Calculated properties

When C₉H₁₀HoN₃O₉ (P1̄, no. 2) is calculated with r²SCAN+rVV10, the mean atoms-in-molecules (AIM) basin volume for Ho is 12.4 Å^3, the mean atoms-in-molecules (AIM) basin volume for C is 8.8 Å^3, the mean atoms-in-molecules (AIM) basin volume for O is 16.2 Å^3, the mean atoms-in-molecules (AIM) basin volume for N is 13.3 Å^3 and the mean atoms-in-molecules (AIM) basin volume for H is 3.2 Å^3.
When Sr2Ru2As2N (C2/m) is calculated with DFT (r2SCAN), the mean atoms-in-molecules (AIM) basin volume for Sr is 18.3 Å^3, the mean atoms-in-molecules (AIM) basin volume for Ru is 18.7 Å^3, the mean atoms-in-molecules (AIM) basin volume for As is 25.5 Å^3 and the mean atoms-in-molecules (AIM) basin volume for N is 13.4 Å^3.
When RhTl₂Rb₂O₆ (C2/m, no. 12) is calculated with DFT (r2SCAN), the mean atoms-in-molecules (AIM) basin volume for Rb is 24.2 Å^3, the mean atoms-in-molecules (AIM) basin volume for Tl is 17.3 Å^3, the mean atoms-in-molecules (AIM) basin volume for Rh is 10.9 Å^3 and the mean atoms-in-molecules (AIM) basin volume for O is 14.3 Å^3.
When PtRh₃Ca₂As₄ (P4̄m2, no. 115) is calculated with DFT (r2SCAN), the mean atoms-in-molecules (AIM) basin volume for Ca is 13.5 Å^3, the mean atoms-in-molecules (AIM) basin volume for Rh is 19.3 Å^3, the mean atoms-in-molecules (AIM) basin volume for Pt is 22.1 Å^3 and the mean atoms-in-molecules (AIM) basin volume for As is 18.8 Å^3.
When ThRb₂Br₄Cl₂ (C2/m, no. 12) is calculated with r²SCAN+rVV10, the mean atoms-in-molecules (AIM) basin volume for Rb is 30.2 Å^3, the mean atoms-in-molecules (AIM) basin volume for Th is 20.4 Å^3, the mean atoms-in-molecules (AIM) basin volume for Br is 41.1 Å^3 and the mean atoms-in-molecules (AIM) basin volume for Cl is 34.8 Å^3.
When Fe5Pt3 (Cmmm) is calculated with DFT (r2SCAN), the mean atoms-in-molecules (AIM) basin volume for Fe is 10.7 Å^3 and the mean atoms-in-molecules (AIM) basin volume for Pt is 18.3 Å^3.
We ran DFT (r2SCAN) on RbCsGeO₃ (C2/m, no. 12) and found that its mean atoms-in-molecules (AIM) basin volume for Cs is 34.9 Å^3, its mean atoms-in-molecules (AIM) basin volume for Rb is 25.8 Å^3, its mean atoms-in-molecules (AIM) basin volume for Ge is 8.8 Å^3 and its mean atoms-in-molecules (AIM) basin volume for O is 18.2 Å^3.
When Pt₂PdMg₃ (Cmmm, no. 65) is calculated with DFT (r2SCAN), the mean atoms-in-molecules (AIM) basin volume for Mg is 5.2 Å^3, the mean atoms-in-molecules (AIM) basin volume for Pd is 23.7 Å^3 and the mean atoms-in-molecules (AIM) basin volume for Pt is 26.9 Å^3.
When ZrMg₄ (I4/mmm, no. 139) is calculated with DFT (r2SCAN), the mean atoms-in-molecules (AIM) basin volume for Mg is 18.0 Å^3 and the mean atoms-in-molecules (AIM) basin volume for Zr is 39.3 Å^3.
We ran DFT (r2SCAN) on Os (P63/mmc) and found that its mean atoms-in-molecules (AIM) basin volume for Os is 14.0 Å^3.
When kurnakovite (MgB₃O₃(OH)₅·5H₂O) is calculated with r²SCAN+rVV10, the mean atoms-in-molecules (AIM) basin volume for Mg is 4.6 Å^3, the mean atoms-in-molecules (AIM) basin volume for H is 1.7 Å^3, the mean atoms-in-molecules (AIM) basin volume for B is 1.3 Å^3 and the mean atoms-in-molecules (AIM) basin volume for O is 15.7 Å^3.
When Ga₂AuSr₂ (C2/m, no. 12) is calculated with DFT (r2SCAN), the mean atoms-in-molecules (AIM) basin volume for Sr is 21.4 Å^3, the mean atoms-in-molecules (AIM) basin volume for Au is 33.1 Å^3 and the mean atoms-in-molecules (AIM) basin volume for Ga is 31.1 Å^3.
We ran DFT (r2SCAN) on MoNaRbO₄ (P2₁/m, no. 11) and found that its mean atoms-in-molecules (AIM) basin volume for Rb is 27.4 Å^3, its mean atoms-in-molecules (AIM) basin volume for Na is 9.2 Å^3, its mean atoms-in-molecules (AIM) basin volume for Mo is 11.1 Å^3 and its mean atoms-in-molecules (AIM) basin volume for O is 19.8 Å^3.
When Ga₂Au₃Ca (C2/m, no. 12) is calculated with DFT (r2SCAN), the mean atoms-in-molecules (AIM) basin volume for Ca is 14.3 Å^3, the mean atoms-in-molecules (AIM) basin volume for Au is 24.4 Å^3 and the mean atoms-in-molecules (AIM) basin volume for Ga is 15.6 Å^3.
When SnCu₃Se₂S₂ (C2, no. 5) is calculated with DFT (r2SCAN), the mean atoms-in-molecules (AIM) basin volume for Cu is 14.1 Å^3, the mean atoms-in-molecules (AIM) basin volume for Sn is 20.1 Å^3, the mean atoms-in-molecules (AIM) basin volume for Se is 27.6 Å^3 and the mean atoms-in-molecules (AIM) basin volume for S is 24.0 Å^3.
We ran r²SCAN+rVV10 on CdTl₄Br₆ (P4/mnc, no. 128) and found that its mean atoms-in-molecules (AIM) basin volume for Tl is 29.6 Å^3, its mean atoms-in-molecules (AIM) basin volume for Cd is 16.8 Å^3 and its mean atoms-in-molecules (AIM) basin volume for Br is 34.3 Å^3.
When MnF₃ (Pbam, no. 55) is calculated with r²SCAN+U, the mean atoms-in-molecules (AIM) basin volume for Mn is 7.5 Å^3 and the mean atoms-in-molecules (AIM) basin volume for F is 14.9 Å^3.
We ran r²SCAN+rVV10 on CrMgKSe₃ (P2₁/m, no. 11) and found that its mean atoms-in-molecules (AIM) basin volume for K is 22.0 Å^3, its mean atoms-in-molecules (AIM) basin volume for Mg is 6.0 Å^3, its mean atoms-in-molecules (AIM) basin volume for Cr is 11.6 Å^3 and its mean atoms-in-molecules (AIM) basin volume for Se is 36.4 Å^3.
When Al₅Ir₂La (Immm, no. 71) is calculated with DFT (r2SCAN), the mean atoms-in-molecules (AIM) basin volume for La is 22.6 Å^3, the mean atoms-in-molecules (AIM) basin volume for Ir is 38.4 Å^3 and the mean atoms-in-molecules (AIM) basin volume for Al is 9.8 Å^3.
We ran DFT (r2SCAN) on Ga₃IrCo₂Zr₃ (P6̄2m, no. 189) and found that its mean atoms-in-molecules (AIM) basin volume for Zr is 14.0 Å^3, its mean atoms-in-molecules (AIM) basin volume for Co is 17.5 Å^3, its mean atoms-in-molecules (AIM) basin volume for Ir is 21.6 Å^3 and its mean atoms-in-molecules (AIM) basin volume for Ga is 15.5 Å^3.
When HgAgBrF₂ (P2₁/m, no. 11) is calculated with r²SCAN+rVV10, the mean atoms-in-molecules (AIM) basin volume for Ag is 19.6 Å^3, the mean atoms-in-molecules (AIM) basin volume for Hg is 20.1 Å^3, the mean atoms-in-molecules (AIM) basin volume for Br is 29.4 Å^3 and the mean atoms-in-molecules (AIM) basin volume for F is 12.6 Å^3.
When La3Ge5 (Cmcm) is calculated with DFT (r2SCAN), the mean atoms-in-molecules (AIM) basin volume for La is 23.2 Å^3 and the mean atoms-in-molecules (AIM) basin volume for Ge is 24.4 Å^3.
We ran r²SCAN+rVV10 on C₁₃H₁₂O₆ (P2₁, no. 4) and found that its mean atoms-in-molecules (AIM) basin volume for C is 8.4 Å^3, its mean atoms-in-molecules (AIM) basin volume for H is 5.9 Å^3 and its mean atoms-in-molecules (AIM) basin volume for O is 15.0 Å^3.
When C₁₀H₁₂I₄N₂Pb (P2₁/c, no. 14) is calculated with r²SCAN+rVV10, the mean atoms-in-molecules (AIM) basin volume for N is 12.7 Å^3, the mean atoms-in-molecules (AIM) basin volume for H is 5.0 Å^3, the mean atoms-in-molecules (AIM) basin volume for Pb is 26.7 Å^3, the mean atoms-in-molecules (AIM) basin volume for C is 11.1 Å^3 and the mean atoms-in-molecules (AIM) basin volume for I is 51.3 Å^3.